First-principles data

ZrTi2Sn2S10 [C2/m, monoclinic], ultrathin sheet, layer number N = 1
functional: SOGGA
ionization energy: 6.33 eV

CaPd3Si2 [Imm2], Ta substituting for Ca (site 2 of 2), 1 in 6
functional: optB88-vdW
DOS within ~0.4 eV of EF: 0.449 states/eV per atom

Ca2MgZn4Al3 [P-4m2, tetragonal], neutral zinc vacancy (site 1 of 3), 30-site supercell
functional: BEEF-vdW
DOS within ~0.4 eV of EF: 0.450 states/eV per atom

LiAuC2 [P-6m2, hexagonal]
functional: HSE06
lattice parameter a: 3.844 angstrom
length of lattice vector c: 5.208 angstrom
density: 5.680 g/cm³
mean distance to the closest neighbouring atom: 1.690 angstrom
separation of the closest pair of atoms: 1.235 angstrom

ordered Cd0.75Hg0.25Te [Amm2, orthorhombic], selenium incorporated on the tellurium sublattice (next to 4 Cd), 1 in every 16 substituted
functional: DD-RSH-CAM
calculated largest eigenvalue gap in the neighborhood of the Fermi level: 1.135 eV
calculated HOMO-LUMO gap: 1.135 eV
measured: Cd0.75Hg0.25Te (alloy, F-43m): optical gap 1.03 eV (film, electrodeposited, annealed at 300 C, optical absorption)

ordered Sr0.5Ca0.5ZnSi [P-3m1, trigonal], neutral interstitial silicon, vs. pure elements, 24 atoms/cell
functional: SevenNet-0 (machine-learned potential)
energy of formation: 1.28 eV

ordered In0.6Al0.1Ga0.3P [Pm, monoclinic]
functional: HSE06
remark: doubtful: it includes the strain energy of another functional's geometry
formation energy referenced to the R3m phases of In3Al2P5 and In3Ga2P5: 0.146 meV/atom

V7Sn [I4/mmm], (100) surface, 10.6 Å film
functional: HSE12s
remark: doubtful: it includes the strain energy of another functional's geometry
surface energy σ: 2.49 J/m^2

Hg2Mo2O7 [P-1, triclinic], silver incorporated on the mercury sublattice (site 2 of 2), 1 in every 8 substituted
functional: PBEsol
net μ_spin per cell: 1 μ_B
max. atomic spin moment ms: 0.178 μ_B

K2MgCl2I2 [I4/mmm, tetragonal]
functional: RS-DDH
calculated largest eigenvalue gap in the neighborhood of the Fermi level: 6.061 eV
calculated HOMO-LUMO gap: 6.061 eV

Ti4AuAsN2 (11-20) [P-6m2, hexagonal], 6.1 Å slab
functional: r2SCAN
calculated band gap: 0.00 eV

LaMo2Si2C [P4/mmm, tetragonal], nitrogen incorporated on the carbon sublattice, x_N = 25%
functional: LDA
DOS within ~0.4 eV of EF: 0.551 states/eV per atom

SmCd2, slab cut parallel to the (10-10) plane, thickness of about 9 Å, with substitution of the outermost Cd by Li
functional: PBEsol+U+SOC
DOS within ~0.2 eV of EF: 0.916 states/eV per atom
max. atomic spin moment ms: 5.735 μ_B
maximum absolute local orbital moment: 1.391 μ_B

YGaAl2N4 [Pm, monoclinic], lead incorporated on the gallium sublattice, 1 in every 4 substituted
functional: HSE06
calculated largest eigenvalue gap in the neighborhood of the Fermi level: 1.228 eV
calculated HOMO-LUMO gap: 0.736 eV
net μ_spin per cell: 1 μ_B
max. atomic spin moment ms: 0.204 μ_B

anatase TiO2 [I41/amd], Nb substituting for Ti, under -1% of biaxial strain in the (001) plane, 10% Nb
functional: PBEsol
lattice parameter a: 3.736 angstrom
length of lattice vector c: 9.812 angstrom
mean distance between the dopant and its 6 nearest neighbours: 1.966 angstrom
relative change in volume per atom: 0.966 %

Sr4RhAg [C2/c], (110) surface, 14.3 Å film
functional: PBEsol
calculated band gap: 0.00 eV